DFT results

According to B3LYP-D4/C-PCM with no outer waters, the aqueous [Pt(C3H4N2)(OH)(H2O)2]⁺ ion (square planar, singlet, ligand bound by 1 ring N, protonated at ring N; ligand, in any protonation state: imidazole) has a d(Pt–N_ring) of 1.988 Å, a Pt–O(hydroxide) bond distance of 1.978 Å, a shortest Pt–O_w bond distance of 2.096 Å and a longest Pt–O(H2O) bond of 2.112 Å.
At the B3LYP-D4/C-PCM with no outer waters level, [Pt(C2H3N3)(H2O)3]²⁺ dissolved in water (square planar, singlet, ligand bound by 1 ring N, protonated at ring N; ligand, in any protonation state: 1,2,4-triazole) shows a d(Pt–N_ring) of 1.985 Å, a shortest Pt–O_w bond distance of 2.042 Å and a longest Pt–O(H2O) bond of 2.076 Å.